{"compound": "Cr₄HfTa", "space_group": "F4̄3m", "system": "(110)-oriented surface, terminated by half a plane of Cr, with HfTaCr₂ beneath", "method": "r²SCAN", "vacuum work function [eV]": 4.1}
{"compound": "MnCoAl2", "space_group": "P4/mmm", "system": "(001) surface, ending in Al over Co", "method": "r²SCAN", "vacuum work function [eV]": 3.5}
{"compound": "Cu₂EuSn₂", "space_group": "C2/m", "system": "(401̄)-oriented surface, Cu-terminated, with EuSn₂ beneath", "method": "r²SCAN", "vacuum work function [eV]": 3.9}
{"compound": "Pa₃Sb₄", "space_group": "I4̄3d", "system": "(110)-oriented surface, terminated by half a plane of Pa, with Sb beneath", "method": "r2SCAN+rVV10", "vacuum work function [eV]": 3.6}
{"compound": "γ′-Fe₃NPd", "system": "(110)-oriented surface, terminated by 2 Fe, with FePdN beneath", "method": "r²SCAN", "vacuum work function [eV]": 3.9}
{"compound": "DyGe₂Rh₂", "space_group": "I4/mmm", "system": "(001)-oriented surface, terminated by half a plane of Dy, with Ge beneath", "method": "r²SCAN", "vacuum work function [eV]": 2.7}
{"compound": "Sb₃Se₄", "space_group": "R3̄m", "system": "(011̄2)-oriented surface, Se-terminated, with Se and Sb beneath", "method": "r2SCAN+rVV10", "vacuum work function [eV]": 4.5}
{"compound": "CoNb₃S₆", "space_group": "P6₃22", "system": "(101̄0)-oriented surface, Nb₂S₄-terminated, with CoNb₂S₄ beneath", "method": "r²SCAN", "vacuum work function [eV]": 4.4}
{"compound": "Ba₁₄Li₅N₆Na₁₁", "space_group": "F4̄3m", "system": "(111)-oriented surface, terminated by 3 Na, with Ba beneath", "method": "r²SCAN", "vacuum work function [eV]": 2.4}
{"compound": "Ba4SrCa8", "space_group": "R-3m", "system": "(0001) surface, ending in Ba over Ca and Ca", "method": "r²SCAN", "vacuum work function [eV]": 2.2}
{"compound": "S₅Sc₆Se", "space_group": "C2/m", "system": "(010)-oriented surface, Sc₂S₂-terminated, with Sc₂S₂ beneath", "method": "r²SCAN", "vacuum work function [eV]": 2.9}
{"compound": "F₂NiPt", "space_group": "R3̄m", "system": "(011̄11)-oriented surface, terminated by half a plane of Pt, with F beneath", "method": "r2SCAN+rVV10", "vacuum work function [eV]": 5.2}
{"compound": "BaFeNiAs2", "space_group": "I-4m2", "system": "(101) surface, ending in half a plane of Ba over Fe", "method": "r²SCAN", "vacuum work function [eV]": 2.6}
{"compound": "FeGa₃", "space_group": "P4₂/mnm", "system": "(111)-oriented surface, terminated by 2 Ga, with Fe beneath", "method": "r²SCAN", "vacuum work function [eV]": 4.5}
{"compound": "GeNdSi", "space_group": "Imma", "system": "(013)-oriented surface, Si-terminated, with Ge beneath", "method": "r²SCAN", "vacuum work function [eV]": 4.2}
{"compound": "HoSbZr", "space_group": "I4/mmm", "system": "(101)-oriented surface, Sb-terminated, with Zr beneath", "method": "r2SCAN+rVV10", "vacuum work function [eV]": 4.3}
{"compound": "AlAu₂GaY", "space_group": "P4/nmm", "system": "(112)-oriented surface, AuGa-terminated, with Y₂Au₂Al₂ beneath", "method": "r²SCAN", "vacuum work function [eV]": 4.2}
{"compound": "O₆Ta₂Ti", "space_group": "P1̄", "system": "(010)-oriented surface, Ta-terminated, with Ti₂O₆ beneath", "method": "r²SCAN", "vacuum work function [eV]": 3.4}
{"compound": "B₂Cr₂Ir", "space_group": "Pnnm", "system": "(100)-oriented surface, Cr-terminated, with IrB₂ beneath", "method": "r²SCAN", "vacuum work function [eV]": 4.8}
{"compound": "LiO₈", "space_group": "P2/m", "system": "(011)-oriented surface, O-terminated, with O, O and Li beneath", "method": "r2SCAN+rVV10", "vacuum work function [eV]": 5.3}
{"compound": "LaRh₃", "space_group": "R3̄m", "system": "(0001)-oriented surface, Rh-terminated, with La beneath", "method": "r²SCAN", "vacuum work function [eV]": 3.0}
{"compound": "MoRu3", "space_group": "P63/mmc", "system": "(10-11) surface, ending in MoRu over 2 Ru", "method": "r²SCAN", "vacuum work function [eV]": 4.5}
{"compound": "La6P2Se3S", "space_group": "C2/m", "system": "(001) surface, ending in S over La", "method": "r2SCAN+rVV10", "vacuum work function [eV]": 3.3}
{"compound": "AuScSi", "space_group": "P6̄m2", "system": "(101̄1)-oriented surface, terminated by half a plane of Au, with Si beneath", "method": "r²SCAN", "vacuum work function [eV]": 3.7}
{"compound": "fluorite-type CuAl2", "space_group": "Fm-3m", "system": "(100) surface, ending in Cu over 2 Al", "method": "r²SCAN", "vacuum work function [eV]": 4.0}
{"compound": "NbP₂", "space_group": "C2/m", "system": "(201̄)-oriented surface, P-terminated, with P and Nb beneath", "method": "r²SCAN", "vacuum work function [eV]": 5.1}
{"compound": "C₄Ta₃Ti", "space_group": "Pm3̄m", "system": "(210)-oriented surface, TiTaC₂-terminated, with Ta₂C₂ beneath", "method": "r²SCAN", "vacuum work function [eV]": 3.7}
{"compound": "AsTi", "space_group": "P6₃/mmc", "system": "(101̄0)-oriented surface, terminated by As (out of Ti₂As), with 2 Ti (out of Ti₂As) and 2 As beneath", "method": "r²SCAN", "vacuum work function [eV]": 4.4}
{"compound": "Fe₃S₄Tl₂", "space_group": "Ibam", "system": "(110)-oriented surface, Tl-terminated, with 2 S beneath", "method": "r²SCAN", "vacuum work function [eV]": 4.2}
{"compound": "U4Tc7Ge6", "space_group": "Im-3m", "system": "(100) surface, ending in Ge over Tc5Ge4", "method": "r²SCAN", "vacuum work function [eV]": 4.7}
{"compound": "filled skutterudite LaRu4As12", "space_group": "Im-3", "system": "(110) surface, ending in half a plane of As over As", "method": "r²SCAN", "vacuum work function [eV]": 5.0}
{"compound": "Si₃Ti₅", "space_group": "I4/mcm", "system": "(101)-oriented surface, Ti-terminated, with Si beneath", "method": "r²SCAN", "vacuum work function [eV]": 3.7, "lab value": "Si3Ti5 (P63/mcm): work function = 3.71 eV"}